First-principles data

r2SCAN + spin-orbit coupling run on Ca2TiO4 (space group Fddd), electrons finished: S at carrier concentration 1e+18 cm⁻³ and T = 600 K = -538 μV K⁻¹, S at carrier concentration 1e+19 cm⁻³ and T = 600 K = -342 μV K⁻¹, S at carrier concentration 1e+20 cm⁻³ and T = 600 K = -160 μV K⁻¹, S at carrier concentration 1e+21 cm⁻³ and T = 600 K = -47 μV K⁻¹
r2SCAN run on spinel Cu2GeO4, at T = 600 K finished: cubic anharmonic force as a percentage of the harmonic force at classical thermal displacements = 25, four-phonon share of heat-carrying phonon scattering in per cent = 15, 100 × κ_C/(κ_P + κ_C) = 7
r2SCAN run on BaPdWO6 (space group P312) finished: Ba c-axis RMS displacement at 298 K = 0.085 Å, 298 K rms displacement ⟨u_⊥c²⟩^(1/2) of barium atoms = 0.112 Å, Pd c-axis RMS displacement at 298 K = 0.091 Å, 298 K rms displacement ⟨u_⊥c²⟩^(1/2) of palladium atoms = 0.072 Å, W c-axis RMS displacement at 298 K = 0.093 Å, 298 K rms displacement ⟨u_⊥c²⟩^(1/2) of tungsten atoms = 0.073 Å
r2SCAN+rVV10 run on KAl2(PO4)2F·4H2O (space group Pba2) finished: averaged K self-IFC = 42 N/m, averaged Al self-IFC = 358 N/m, averaged H self-IFC = 251 N/m, averaged P self-IFC = 1065 N/m, averaged O self-IFC = 443 N/m, averaged F self-IFC = 166 N/m
r2SCAN run on Ba2MoO3F4 (space group Cc) finished: vibrational free energy F_vib at T = 50 K = 51 meV/atom, vibrational free energy F_vib at T = 100 K = 48 meV/atom, vibrational free energy F_vib at T = 200 K = 33 meV/atom, vibrational free energy F_vib at T = 298 K = 9 meV/atom, vibrational free energy F_vib at T = 600 K = -103 meV/atom, vibrational free energy F_vib at T = 1000 K = -308 meV/atom
HSE06 + spin-orbit coupling run on ordered ZnSe0.2S0.8 (space group I-4m2), hole-type charge carriers finished: S at carrier concentration 1e+18 cm⁻³ and T = 300 K = 494 μV K⁻¹, S at carrier concentration 1e+19 cm⁻³ and T = 300 K = 306 μV K⁻¹, S at carrier concentration 1e+20 cm⁻³ and T = 300 K = 161 μV K⁻¹, S at carrier concentration 1e+21 cm⁻³ and T = 300 K = 63 μV K⁻¹
r2SCAN + spin-orbit coupling run on BaCa2V2O8 (space group R-3), holes (remark: The holes are so heavy that they may hop rather than move in bands, which the calculation assumes) finished: S at carrier concentration 1e+18 cm⁻³ and T = 900 K = 901 μV K⁻¹, S at carrier concentration 1e+19 cm⁻³ and T = 900 K = 702 μV K⁻¹, S at carrier concentration 1e+20 cm⁻³ and T = 900 K = 504 μV K⁻¹, S at carrier concentration 1e+21 cm⁻³ and T = 900 K = 305 μV K⁻¹
r2SCAN+U run on NiSnF6 (space group R-3), at 600 K finished: κ_L ∥ a (within one 100 nm grain) = 2.7 W/m·K, lattice thermal conductivity κ_L of an individual 100 nm crystallite along the b axis = 2.7 W/m·K, grain-interior phonon thermal conductivity parallel to c at 100 nm grain size = 3.7 W/m·K
r2SCAN run on NiAl2S4 (space group P4122) (remark: without LO-TO splitting) finished: highest optical phonon frequency at Γ = 467 cm-1
r2SCAN run on CuRuTeO6 (space group C2/c), at T = 300 K finished: median v_g of heat-carrying phonons along the direction of lowest κ = 1.7 km/s, median relaxation time of heat-carrying phonons along the lowest-κ direction = 8.1 ps
r2SCAN + spin-orbit coupling run on AgGa3As2Se2 (space group P-4m2) (remark: The undoped crystal's own electrons and holes change the coefficient by 10 μV/K or more up to 10¹⁸ per cm³ at 600 K and up to 10¹⁹ at 900 K, and the second set's often at heavier doping and lower temperature too. Those values, of which some even have their sign reversed, hang on the gap, and on giving electrons and holes the same relaxation time. r2SCAN usually makes a gap too narrow. HSE06 gives these bands a gap of 0.87 eV) finished: S (undoped, τ ∝ 1/DOS, 300 K) = -645 μV K⁻¹, S (undoped, τ ∝ 1/DOS, 600 K) = -299 μV K⁻¹, S (undoped, τ ∝ 1/DOS, 900 K) = -186 μV K⁻¹
r2SCAN run on MnV2Se4 (space group C2/m) finished: isochoric specific heat capacity (298 K) = 0.347 kJ/(kg K)